{"compound": "Re (0001) on top of MgWO₄ (010)", "method": "r2SCAN+rVV10 with HSE06 band edges", "electron barrier [eV]": 0.71}